Calculated properties

HSE06 predicts that Zn4Au4ScYSr2 [C2/m] has a density of states N(E) averaged over approximately EF ± 0.4 eV of 0.581 states/eV per atom and a ΔE_mix vs. P-3m1 SrYAu2Zn2 and P-3m1 SrScAu2Zn2 of 5.952 meV atom⁻¹.
r2SCAN+SOC gives a neutral vacancy on the S sublattice (site 1 of 3) in a sheet of RhNb2S6 (calculated in a cell of 45 atoms) a density of states N(E) averaged over approximately EF ± 0.4 eV of 0.253 states/eV per atom.
HSE06 predicts that Ti4BN2 [Cmcm] has a density of states N(E) averaged over approximately EF ± 0.4 eV of 0.303 states/eV per atom.
LDA predicts that Cu4Zr3Si4 [C2/m] has a density of states N(E) averaged over approximately EF ± 0.4 eV of 0.428 states/eV per atom.
PBEsol gives neutral Ag on the Hf site in AgPt6Hf [P4/mmm] (calculated in a cell of 32 atoms) a density of states N(E) averaged over approximately EF ± 0.4 eV of 0.832 states/eV per atom.
r2SCAN predicts that Sb substituting for Si in Fe3Si [Fm-3m] (1 in 8) has a density of states N(E) averaged over approximately EF ± 0.4 eV of 0.726 states/eV per atom, a DOS spin polarization near EF of -43.47 %, a net spin magnetization integrated over the cell of 53.21 μB and a largest atomic spin magnetic moment of 2.712 μB.
MVS predicts that Pb replacing Ca in CuCaBN [P4/nmm] (1/8 substitution) has a density of states N(E) averaged over approximately EF ± 0.4 eV of 0.251 states/eV per atom.
PBEsol predicts that a neutral vacancy on the Ba sublattice (13-fold site) in GaBa5Si2 [I4/mcm] (calculated in a cell of 32 atoms) has a density of states N(E) averaged over approximately EF ± 0.4 eV of 0.928 states/eV per atom.
OFR2 predicts that a neutral vacancy on the Ag sublattice (next to 9 Ag and 3 Al) in Al5Cu5Ag2 [P3m1] (calculated in a cell of 48 atoms) has a density of states N(E) averaged over approximately EF ± 0.4 eV of 0.325 states/eV per atom.
PBEsol predicts that AlAg2Y [Fm-3m] (remark: doubtful: the k-mesh, or the interpolation on it, may be too coarse) has a density of states N(E) averaged over approximately EF ± 0.4 eV of 0.459 states/eV per atom.
r2SCAN+rVV10 predicts that a neutral C vacancy (next to 6 V) in V3MnGa2C2 [P3m1] (32-atom cell) has a density of states N(E) averaged over approximately EF ± 0.4 eV of 0.531 states/eV per atom, a DOS spin polarization near EF of -10.00 % and a largest atomic spin magnetic moment of 2.759 μB.
PBEsol gives O replacing N in AuBa8N2 [P-1] (1/6 substitution) a density of states N(E) averaged over approximately EF ± 0.4 eV of 0.971 states/eV per atom.
r2SCAN predicts that neutral Ga on the Cu site in Sn2GaCuO6 [R3] (calculated in a cell of 40 atoms) (remark: doubtful: the average over energy may be far from the value at the Fermi level itself, and can even change the other way) has a density of states N(E) averaged over approximately EF ± 0.4 eV of 0.131 states/eV per atom.
HSE06 gives a neutral vacancy on the In sublattice in NiInSb [F-43m] (calculated in a cell of 24 atoms) (remark: doubtful) a density of states N(E) averaged over approximately EF ± 0.4 eV of 0.320 states/eV per atom.
r2SCAN predicts that KV2Br3Cl3 [Cm] has a density of states N(E) averaged over approximately EF ± 0.4 eV of 0.430 states/eV per atom, a DOS spin polarization near EF of 100 %, a largest atomic spin magnetic moment of 2.316 μB and a ΔE_mix vs. P-31m KV2Cl6 and P-31m KV2Br6 of -6.345 meV atom⁻¹.
LDA gives neutral Al on the Zr site in Al2PdPtZr2 [P-6m2] (calculated in a cell of 36 atoms) a density of states N(E) averaged over approximately EF ± 0.4 eV of 0.593 states/eV per atom.